Simulation summary

## initial complex of Co(CH2CHCH2)(CO)3 with AlH3 on the gas-phase ligand-exchange pathway to CoH(CO)3 + AlH2(CH2CHCH2), S = 0
ωB97X-D3(BJ) results
Co-C distance (bond that the reaction breaks): 2.01 Å
Co-C Mayer bond order (bond that the reaction breaks): 1.94
Al-H distance (bond that the reaction breaks): 1.60 Å
Al-H Mayer bond order (bond that the reaction breaks): 0.93
Co-H distance (bond that the reaction forms): 3.35 Å
Co-H Mayer bond order (bond that the reaction forms): 0.00